rev-vdW-DF2 run on MoO(N(CH3)2)* → MoO* + N(CH3)2* on the Mo(111) surface (remark: this method puts whole depositions too far uphill) finished: reaction energy E_rxn, non-interacting separate adsorbates = 0.31 eV
r²SCAN+rVV10//rev-vdW-DF2 run on cleavage of CH3 from Si(CH3)2(OC(CH3)(CHC(CH3)(O))) to form Si(CH3)(OC(CH3)(CHC(CH3)(O))) on Ru(0001) (reactant and both products adsorbed) (remark: not checked against measurements) finished: reaction energy E_rxn, non-interacting separate adsorbates = -0.48 eV